We ran r2SCAN with half a core hole on an O atom (neighbours Ga at 1.85 Å (which has 4 O), Zn at 2.04 Å (3 O), Zn at 2.05 Å (5 O), In at 2.14 Å (5 O)) in reduced-density amorphous InGaZnO4 (ρ = 5.53 g cm⁻³) (no defects, quench #3, broadening = 1 eV, energy calibrated to expt. ZnO peak) (remark: not checked against measurements; a learned potential made the glass) and found that its X-ray absorption cross-section σ at O K-edge peak 1 of 2 is 1.36 Mb and its peak absorption cross section at the oxygen K edge (2nd peak out of 2) is 1.01 Mb.